DFT results

clean (110) surface of tungsten in comparison with amorphous SiO$_{2}$ bearing 4.1 OH per square nanometer, initial uptake of (cyclopentadienyl)trimethoxohafnium after the inhibitor (dimethylamino)trimethylsilane (100 Pa; a full layer wherever it stays), precursor gas at 10 Pa | transition-state theory on rev-vdW-DF2//r2SCAN+rVV10 (no better than guessing on published processes) (remark: this method missed its lab check on sticking probabilities; first steps on ideal surfaces, not a film's selectivity; one patch of a glass that a learned potential made; the slab has a lower form; this approach missed its lab check on selectivity; uptake on SiO2 is rough; uptake on W(110) is rough) | log10 of the ratio of the uptake rate on W(110) to that on SiO$_{2}$ at 150 °C: 7.0 | log10 of the ratio of the uptake rate on W(110) to that on SiO$_{2}$ at 250 °C: 5.6